Calculated properties

Formula; System; Functional; Remark; Result
gas-phase reaction Rh(allyl)(chd) + NH3 → Rh(NH2)(chd) + propene; chd: 1,3-cyclohexadiene; ωB97M(2)//PBE0-D3(BJ); "not checked against measurements; the saddle lies below the separated products; the barrier from the reactants' complex may be much higher"; Δ‡H (one step, 298 K, from separated reactants) 85.0 kJ/mol
gas-phase reaction NbH5 + H2O → NbH4(OH) + H2; -; PBE0-D3(BJ)//ωB97M-V; "not checked against measurements; the reactants first form a complex; the barrier from the reactants' complex may be much higher"; Δ‡H (one step, 298 K, from separated reactants) -76.3 kJ/mol
gas-phase reaction GeH4 + H2S → GeH3(SH) + H2; -; ωB97M-V//PBE0-D3(BJ); "not checked against measurements; the barrier from the reactants' complex may be much higher"; "Δ‡H (one step, 298 K, from separated reactants) 228.2 kJ/mol; single-step Gibbs energy of the transition state relative to separated reactants at 298 K and 1 bar 263 kJ/mol; single-step Gibbs energy of the transition state relative to separated reactants at 500 K and 1 bar 286 kJ/mol; single-step Gibbs energy of the transition state relative to separated reactants at 700 K and 1 bar 309 kJ/mol"
gas-phase reaction B(OEt)3 + HF → BF(OEt)2 + EtOH; -; r²SCAN-D4//PBE0-D3(BJ); "not checked against measurements; the barrier from the reactants' complex may be much higher"; Δ‡H (one step, 298 K, from separated reactants) 55.2 kJ/mol
gas-phase oxidative addition Ir(C2H4)Cp + NH3 → IrH(C2H4)(NH2)Cp; -; r²SCAN-D4//ωB97X-D3(BJ); the same calculation in ωB97M-V missed its lab check on activation energies; H(TS) − H(separated reactants) at 298 K on the singlet (S = 0) surface -21.2 kJ/mol
gas-phase reaction SiH3(OEt) → SiH4 + MeCHO; -; r²SCAN-D4//PBE0-D3(BJ); not checked against measurements; ΔH‡_298K for a single step 275.0 kJ/mol
gas-phase formation of Al(HCOO)F₂ and HF from AlF₃ and HCOOH by protonolysis; -; ωB97M-V//ωB97X-D3(BJ); "this method missed its lab check on activation energies; the saddle lies below the separated products"; H(TS) − H(separated reactants) at 298 K on the singlet (S = 0) surface -49.8 kJ/mol
gas-phase reaction Mg(EtCp)2 + HF → Mg(EtCp)F + EtCpH; -; ωB97M(2)//PBE0-D3(BJ); "not checked against measurements; the reactants first form a complex; the barrier from the reactants' complex may be much higher"; Δ‡H (one step, 298 K, from separated reactants) -25.4 kJ/mol
gas-phase reaction SiMe3(OEt) → SiHMe3 + MeCHO; -; PBE0-D3(BJ); not checked against measurements; "ΔH‡_298K for a single step 286.7 kJ/mol; single-step entropy of activation, ΔS‡, at 298 K and 1 bar -9 J/(mol K)"
the gas-phase reaction SiF3CH3 → CH3F + SiF2; -; ωB97M(2)//PBE0-D3(BJ); the same calculation in ωB97M-V missed its lab check on main-group barriers; activation enthalpy ΔH‡ at 298 K, one step 510.3 kJ/mol
gas-phase formation of Al(CH₃O)(CH₃)Cl and CH₄ from Al(CH₃)₂Cl and CH₃OH by protonolysis; -; PBE0-D3(BJ)//ωB97X-D3(BJ); the same calculation in ωB97M-V missed its lab check on activation energies; H(TS) − H(separated reactants) at 298 K on the singlet (S = 0) surface -30.6 kJ/mol
gas-phase reaction MoH2Cp2 → MoCp2 + H2; -; ωB97M-V; "this method missed its lab check on main-group barriers; spin-contaminated; a bond opens before this saddle, over an unknown barrier; the products need a change of spin"; "activation enthalpy ΔH‡ at 298 K, one step 145.9 kJ/mol; single-step activation entropy at 298 K and 1 bar 35 J/(mol K)"
gas-phase reaction Ta(N(CH3)2)5 → TaH(N(CH3)2)4 + CH3NCH2; -; r²SCAN-D4//PBE0-D3(BJ); "the same calculation in ωB97M-V missed its lab check on main-group barriers; the saddle lies below the separated products"; activation enthalpy ΔH‡ at 298 K, one step 156.6 kJ/mol
gas-phase reaction SnCl3(NMe2) → SnHCl3 + MeN=CH2; -; CCSD(T)//PBE0-D3(BJ); not checked against measurements; ΔH‡_298K for a single step 249.9 kJ/mol
gas-phase reaction RuCpEt(CO)2 + NH3 → RuCp(NH2)(CO)2 + C2H6; -; ωB97M-V//PBE0-D3(BJ); "not checked against measurements; the barrier from the reactants' complex may be much higher"; "Δ‡H (one step, 298 K, from separated reactants) 253.9 kJ/mol; single-step Gibbs energy of the transition state relative to separated reactants at 298 K and 1 bar 296 kJ/mol; single-step Gibbs energy of the transition state relative to separated reactants at 500 K and 1 bar 326 kJ/mol; single-step Gibbs energy of the transition state relative to separated reactants at 700 K and 1 bar 355 kJ/mol"
gas-phase reaction CH3CH(CH3)NCCH2 → CH3CHCH2 + CH2CNH; -; optB88-vdW//ωB97M-V; the same calculation in ωB97M-V missed its lab check on main-group barriers; activation enthalpy ΔH‡ at 298 K, one step 221.3 kJ/mol
oxidative addition Ni(PF₃)₃(g) + HCl(g) → NiHCl(PF₃)₃(g); -; PW6B95-D3(BJ)//ωB97X-D3(BJ); the same calculation in ωB97M-V missed its lab check on activation energies; H(TS) − H(separated reactants) at 298 K on the singlet (S = 0) surface 14.4 kJ/mol
gas-phase reaction B(OtBu)3 + H2S → B(OtBu)2(SH) + tBuOH; -; CCSD(T)//PBE0-D3(BJ); "not checked against measurements; the barrier from the reactants' complex may be much higher"; Δ‡H (one step, 298 K, from separated reactants) 122.6 kJ/mol
the gas-phase reaction Al(EtCp)I2 → AlHI2 + cyclo[C(CHCH3)CHCHCHCH]; -; r²SCAN+rVV10//PBE0-D3(BJ); "the same calculation in ωB97M-V missed its lab check on main-group barriers; the saddle lies below the separated products; a bond opens before this saddle, over an unknown barrier"; activation enthalpy ΔH‡ at 298 K, one step 165.0 kJ/mol
gas-phase reaction Ti(OMe)3(OiPr) → Ti(OH)(OMe)3 + propene; -; ωB97M-V//PBE0-D3(BJ); not checked against measurements; "ΔH‡_298K for a single step 245.8 kJ/mol; one-step activation free energy at 298 K and 1 bar 246 kJ/mol; one-step activation free energy at 500 K and 1 bar 246 kJ/mol; one-step activation free energy at 700 K and 1 bar 245 kJ/mol"
gas-phase reaction Sn(OiPr)4 + H2O → Sn(OH)(OiPr)3 + iPrOH; -; ωB97M(2)//PBE0-D3(BJ); "not checked against measurements; the saddle lies below the separated products; the reactants first form a complex; the barrier from the reactants' complex may be much higher"; Δ‡H (one step, 298 K, from separated reactants) -7.0 kJ/mol
the gas-phase reaction In(OMe)3 + H2O → In(OH)(OMe)2 + MeOH; -; CCSD(T)//PBE0-D3(BJ); "not checked against measurements; the saddle lies below the separated products; the reactants first form a complex; the barrier from the reactants' complex may be much higher"; Δ‡H (one step, 298 K, from separated reactants) -52.8 kJ/mol
gas-phase reaction Al(CH3CH(CH3)O)(CH3)2 → Al(CH3)3 + CH3CHO; -; ωB97M(2)//PBE0-D3(BJ); "the same calculation in ωB97M-V missed its lab check on main-group barriers; the saddle lies below the separated products"; activation enthalpy ΔH‡ at 298 K, one step 167.3 kJ/mol
O-atom transfer RhCl₃(g) + N₂O(g) → RhOCl₃(g) + N₂(g); -; PW6B95-D3(BJ)//ωB97X-D3(BJ); "the same calculation in ωB97M-V missed its lab check on activation energies; a ground state's spin is unsure"; H(TS) − H(separated reactants) at 298 K on the singlet (S = 0) surface 105.3 kJ/mol
gas-phase reaction ZrCl3(StBu) → ZrCl3(SH) + Me2C=CH2; -; r²SCAN-D4//PBE0-D3(BJ); not checked against measurements; ΔH‡_298K for a single step 140.4 kJ/mol
the gas-phase reaction MoO2Br2 + HOSiH2OSiH2OH → MoO2(OSiH2OSiH2OH)Br + HBr; "second reactant: a molecular model of a pair of neighbouring silanols; surface modeled: silica"; PBE0-D3(BJ)//ωB97X-D3(BJ); "not checked against measurements; a proton relay through the neighboring OH wasn't searched, and can be far lower; another of the model's groups binds in the highest saddle, which may lie too low"; H(TS) − H(separated reactants) at 298 K on the singlet (S = 0) surface 1.6 kJ/mol
the gas-phase protolysis MoH2Cp2 + HCOOH → MoH(HCOO)Cp2 + H2; -; r²SCAN-D4//ωB97X-D3(BJ); the same calculation in ωB97M-V missed its lab check on activation energies; H(TS) − H(separated reactants) at 298 K on the singlet (S = 0) surface 124.1 kJ/mol
gas-phase reaction InMe2(nPr) → InHMe2 + propene; -; ωB97M-V//PBE0-D3(BJ); not checked against measurements; "ΔH‡_298K for a single step 142.2 kJ/mol; one-step activation free energy at 298 K and 1 bar 148 kJ/mol; one-step activation free energy at 500 K and 1 bar 151 kJ/mol; one-step activation free energy at 700 K and 1 bar 152 kJ/mol"
gas-phase silylation reaction AlF₃ + Si₂H₆ → Al(SiH₃)F₂ + SiH₃F; -; PBE0-D3(BJ)//ωB97X-D3(BJ); not checked against measurements; H(TS) − H(separated reactants) at 298 K on the singlet (S = 0) surface 62.8 kJ/mol
the gas-phase addition MoO2I2 + SiH4 → MoO(SiH3)(OH)I2; -; CCSD(T)//ωB97X-D3(BJ); "not checked against measurements; its basis overbinds saddles with such heavy atoms, so the barrier is probably too low"; H(TS) − H(separated reactants) at 298 K on the singlet (S = 0) surface 171.6 kJ/mol
the gas-phase reaction TiCp2Me2 + NH3 → TiCpMe2(NH2) + CpH; -; ωB97M(2)//PBE0-D3(BJ); "not checked against measurements; the barrier from the reactants' complex may be much higher"; Δ‡H (one step, 298 K, from separated reactants) 161.7 kJ/mol
gas-phase formation of PtClI(CO)₂ and HCl from PtCl₂(CO)₂ and HI by protonolysis; -; CCSD(T)//ωB97X-D3(BJ); "the same calculation in ωB97M-V missed its lab check on activation energies; its basis overbinds saddles with such heavy atoms, so the barrier is probably too low"; H(TS) − H(separated reactants) at 298 K on the singlet (S = 0) surface 51.9 kJ/mol